Simulation summary

r2SCAN meta-GGA predicts that Dy3Sb5O12 (I-43m) (remark: 4f moments left out) has a net moment of 0.0 μB/atom.
r2SCAN meta-GGA gives MgNi₃B₂ (No. 181) a net moment of 0.0 μB/atom.
OFR2 gives MnFe2Co3 (P4/mmm) a net moment of 2.3 μB/atom.
r2SCAN meta-GGA predicts that TiPtGa (No. 194) has a net moment of 0.0 μB/atom.
r2SCAN meta-GGA gives Pt₃₁AuS₃₂ (No. 71) a net moment of 0.0 μB/atom.
r2SCAN+rVV10 predicts that VNi6Al (P4/mmm) has a net moment of 0.0 μB/atom.
DFT (PBEsol) predicts that TaFeGe (Pnma) has a net moment of 0.0 μB/atom.
r2SCAN meta-GGA predicts that LiLaNi (Cmcm) has a net moment of 0.0 μB/atom.